crystal & symmetry & case & functional & work function φ [eV] \\
\hline
cubic ZrPtPdIn(110) surface & F$\bar{4}$3m & 6.9 Å thick film & HSE12+SOC & 4.06 \\